First-principles data

lithium barium niobium oxide Li$_{2}$BaNb$_{2}$O$_{7}$ (C2/m) by HSE06 hybrid DFT -> calculated band gap 3.26 eV
ScPtGa4 (Cmcm) by r2SCAN meta-GGA -> rigidity modulus 38.6 GPa, elastic modulus 103 GPa, negative ratio of transverse to axial strain 0.34, crystal density 8.35 g/cm3, bulk modulus B 105 GPa, A^U 1.1